Simulation summary

As segregant at the Σ3 (111)[1-10] STGB in bcc Mo (interstitial site of lowest energy, 1 impurity atom per 0.69 nm²) was studied in DFT-r2SCAN (remark: this method missed its lab check), where its segregation energy from a substitutional site in bulk Mo (negative if bound) equals -0.82 eV.

Ga segregant at the N-terminated Mo(110)/TiN(111) coincidence interface (solute replacing the most open Mo atom, one per 0.98 nm², 14:13 surface-cell coincidence, 0.8° rotation, strain on TiN 0.2% and -2.7%) was studied in DFT-r2SCAN (remark: not checked against measurements; an idealized interface, with no sites tried inside the TiN), where its segregation energy from a substitutional site in bulk Mo (negative if bound) equals -0.18 eV.